Calculated properties

PBEsol+D3(BJ) run on TeSeO4 (C2) finished: calculated band gap = 1.94 eV
HSE06 run on Ag₂HfMgSe₄ (I4̄, #82) finished: calculated band gap = 2.80 eV
r²SCAN+rVV10 run on AgCu₂Ti (Pmm2, #25) finished: calculated band gap = 0.00 eV
HSE06+D3(BJ) run on HfSe₆Te₂Zr₃ (P3m1, #156), at 3 GPa finished: calculated band gap = 0.00 eV
LDA run on Rh4Co5Ni (P-6m2) finished: calculated band gap = 0.00 eV
HSE06+D3(BJ) run on TaNbSe (P4mm), on the lattice of TaNbS finished: calculated band gap = 0.00 eV
MS2 run on graphite (C) (P6₃/mmc, #194), +1.5% uniaxial strain along [1-100] finished: calculated band gap = 0.00 eV [experiment: unstrained C (graphite, P63/mmc): band gap 0.0 eV (0 K)]
HSE06 run on AlCr₂O₆Y (R3, #146), R3 order with 100% unlike pairs finished: calculated band gap = 4.22 eV
PBEsol run on MgLaCu2Sb2 (P-3m1) finished: calculated band gap = 0.00 eV
HSEsol run on Cr₁₀ReW (P1̄, #2), +3% biaxial strain in the (001) plane, other dimensions held finished: calculated band gap = 0.00 eV
GW (G₀W₀@HSE06) run on Al₂SSeTe (Cm, #8) finished: calculated band gap = 2.87 eV
HSE06 run on BiNiTb (F4̄3m, #216) finished: calculated band gap = 0.27 eV
WC run on Cu₂S₄SnZn (P4̄2c, #112) finished: calculated band gap = 0.31 eV
HSE03+SOC run on Ge₅Nb₂SiTa (C2, #5), +2.4% biaxial strain in the (001) plane, other dimensions held finished: calculated band gap = 0.00 eV
HSE06 run on CGeSi₅Sn (P222, #16) finished: calculated band gap = 0.00 eV
WC run on CdHgSe₆Zn₄ (P3m1, #156) (remark: doubtful: the gap is so narrow that the bands may be crossed or inverted) finished: calculated band gap = 0.09 eV